Simulation summary

Compound & Symmetry & Case & Theory & Calculated energy band gap [eV] \\
\hline
UBi$_2$O$_6$ & #164 & (11$\bar{2}$0) surface, 3.9 Å thick layer & HSE06 hybrid DFT & 3.85 \\
GaVO$_4$ (gallium vanadate) & #12 & (001) surface, 12.4 Å thick layer & HSE06 hybrid DFT & 3.67 \\
InGa$_4$AsSb$_4$ & #44 & (100) surface, 8.7 Å thick layer & DFT (PBEsol) & 0.66 \\
Ta$_2$NbW$_3$ & #65 & (010) surface, 6.8 Å thick layer & r²SCAN+D3(BJ) & 0.00 \\
InGa$_4$PSb$_4$ & #160 & - & HSE06 hybrid DFT & 0.00 \\
MoPd$_{12}$ & #204 & (001) surface, 3.7 Å thick layer & r2SCAN meta-GGA & 0.00 \\
Zr3GaSe & Cmcm & - & HSE06 hybrid DFT & 0.00 \\
Bi$_2$IBr$_5$ & #1 & - & SCAN+rVV10 & 2.84 \\